When the initial uptake of trihydrido(trimethylamine)aluminium with no inhibitor on bare Ru(0001) as against amorphous SiO2 with 4.1 × 10¹⁴ OH/cm² (precursor partial pressure 10 Pa) is calculated with transition-state theory on r2SCAN+rVV10 (no better than guessing on published processes) (remark: this method missed its lab check on sticking probabilities; first steps on ideal surfaces, not a film's selectivity; one patch of a glass that a learned potential made; the slab has a lower form; this approach missed its lab check on selectivity; uptake on Ru(0001) may be too high), the log10 of the uptake rate on Ru(0001) over that on SiO2 (150 °C) is 0.0, the log10 of the uptake rate on Ru(0001) over that on SiO2 (250 °C) is 0.0 and the log10 of the uptake rate on Ru(0001) over that on SiO2 (350 °C) is 0.1.